DFT results

formula & functional & remark & enthalpy of activation at 298 K (doublet pathway, from separated reactants) [kJ mol⁻¹] \\
\hline
homogeneous gas reaction RhH(PF$_{3}$)$_{4}$ + H → Rh(PF$_{3}$)$_{4}$ + H$_{2}$ (abstraction by H) & r²SCAN-D4//ωB97X-D3(BJ) & the same calculation in ωB97M-V missed its lab check on activation energies & -14.7 \\